Computed values

compound & space group & functional & transverse sound velocity vt of the polycrystalline aggregate [km s⁻¹] & θD from the mean sound velocity [K] \\
\hline
Hg₈S₆TeSe & Pm & Stillinger-Weber (force field) & 1.666 & 187.1 \\